First-principles data

LDA gives tetragonal WCr4 [I4/m, No. 87] (remark: doubtful: it includes the strain energy of another functional's geometry) a formation energy of 0.1 eV per atom. PET-OMAD-S (machine-learned potential) gives tetragonal LaPt2Zn2 [I4/mmm, No. 139] a formation energy of -0.8 eV per atom. PBEsol+D3(BJ) predicts that monoclinic ordered Bi2S0.5Te2Se0.5 [Cm, No. 8] (remark: doubtful: it includes the strain energy of another functional's geometry) has a formation energy of -0.3 eV per atom. r2SCAN+D4 predicts that monoclinic MgIn2S2Te2 [C2, No. 5] (remark: doubtful: it includes the strain energy of another functional's geometry) has a formation energy of -0.8 eV per atom. GGA-PBEsol predicts that rhombohedral FrCrSe2 [R-3m, No. 166] has a formation energy of -0.7 eV per atom. PET-MAD-S 1.6 (machine-learned potential) gives tetragonal AgCuIn2Te4 [I-42m, No. 121] a formation energy of -0.4 eV per atom. GGA-PBEsol gives tetragonal In2AlPAs2 [I-4m2, No. 119] a formation energy of -0.3 eV per atom. BEEF-vdW predicts that rhombohedral Rh3Cu [R-3m, No. 166] (remark: doubtful: it includes the strain energy of another functional's geometry) has a formation energy of 0.0 eV per atom. GGA-PBEsol gives monoclinic CaCrMoO6 [Cm, No. 8] a formation energy of -2.2 eV per atom. r2SCAN-L predicts that CdZnGeO4 [Cm] (remark: doubtful: it includes the strain energy of another functional's geometry) has a formation energy of -1.5 eV per atom. vdW-DF-cx gives tetragonal Ti4TaRu5 [P4/mmm, No. 123] (remark: doubtful: it includes the strain energy of another functional's geometry) a formation energy of -0.7 eV per atom. HSE gives tetragonal Sc2CuAl [P4/mmm, No. 123] a formation energy of -0.4 eV per atom. r2SCAN+rVV10 predicts that Nb4Se7S [P3m1] has a formation energy of -1.0 eV per atom. r²SCAN gives W5Ta3Mo [Imm2] a formation energy of -0.1 eV per atom. BEEF-vdW predicts that Ba3Os2RuRh3P6 [F222] (remark: doubtful: it includes the strain energy of another functional's geometry) has a formation energy of -0.9 eV per atom. SG4 predicts that Y3Sn4 [Cmcm] has a formation energy of -0.8 eV per atom.